Simulation summary

Compound	Symmetry	Case	Theory	Remark	Result	experiment
orthorhombic Y2ScInN4	Cmmm, No. 65	-	HSE06	-	formation enthalpy -1.37 eV atom⁻¹	-
tetragonal MgIn2S4 (magnesium indium sulfide)	P-42m, No. 111	-	PBEsol+D3(BJ)	-	frequency of the lowest Γ-point optical mode (negative values denote imaginary frequencies) 64.26 1/cm	-
rhombohedral YOsH6	R-3m, No. 166	-	PBEsol	-	V/N 8.0 Å^3/atom	-
BaZn2AgGe	I4mm	-	PET-MAD-S 1.6 (machine-learned potential)	-	V/N 22.4 Å^3/atom	-
L12 Fe3Pt	Pm-3m	-3% biaxial strain in the (111) plane	LDA	-	density of electronic states g(E) within roughly 0.2 eV on either side of the Fermi level 1.389 states/eV per atom; mean magnitude of the group velocity on the Fermi surface 3.844 10⁵ m/s; maximum site-projected spin moment 0.000 Bohr magnetons; near-E_F spin polarization -23.94 %	unstrained Fe3Pt (Cu3Au type, Pm-3m): ordered moment = 2.7 μB (for Fe, 4.2 K, atomically ordered)
tetragonal Sn4PbTe5	I4, No. 79	-	HSE06	-	frequency of the lowest Γ-point optical mode (negative values denote imaginary frequencies) -43.36 1/cm	-
orthorhombic HfRuFeSi	Imm2, No. 44	-	r2SCAN	-	V/N 13.6 Å^3/atom	-
cubic Au2SnIn	Fm-3m, No. 225	-	PBEsol	-	density of electronic states g(E) within roughly 0.2 eV on either side of the Fermi level 0.434 states/eV per atom; mean magnitude of the group velocity on the Fermi surface 12.52 10⁵ m/s; ħω_p (directional average) 9.438 eV; ρ_0λ averaged over transport directions 7.248 10⁻¹⁶ Ω m²; elastic stiffness coefficient c11 84.62 GPa; elastic stiffness coefficient c12 90.90 GPa	-
Mn2CoSn	F-43m	-	r2SCAN	-	V/N 14.9 Å^3/atom	-
rhombohedral Zn2AlBiO6	R3, No. 146	(11-20) plane strained biaxially by -1%	MVS	-	computed bandgap 1.85 eV	-
tetragonal Ga4As2BiP	I-4, No. 82	+1.6% biaxial strain parallel to (110), zero out-of-plane strain	AM05	-	E(ε) − E(0) 5.549 meV per atom; mean in-plane normal stress in the tension-positive convention 2.173 GPa	-
Sr3As2	P-3m1	-	HSE06	doubtful: it relaxed to a cell whose proportions differ from the given one's by over 8%	m_e* 0.17 m0	-
rhombohedral Zn3S2Te	R3m, No. 160	-	PBEsol	-	elastic stiffness coefficient c13 38.77 GPa; elastic stiffness coefficient c33 127.3 GPa; elastic stiffness coefficient c44 23.53 GPa; ν (Hill average) 0.305; longitudinal acoustic velocity (polycrystalline average) 4.614 km s⁻¹; isotropic aggregate V_S 2.443 km s⁻¹	-
Mn2CoZn	P4mm	at 10 GPa	PBEsol	doubtful	density of electronic states g(E) within roughly 0.2 eV on either side of the Fermi level 1.004 states/eV per atom; mean magnitude of the group velocity on the Fermi surface 1.380 10⁵ m/s; near-E_F spin polarization 63.78 %; maximum site-projected spin moment 1.911 Bohr magnetons	-
tetragonal Mg2NbRh4In	P4/mmm, No. 123	-	r2SCAN	-	V/N 15.4 Å^3/atom	-
monoclinic VNO	P2_1/c, No. 14	-	B3PW91	-	computed direct band gap 2.052 eV	-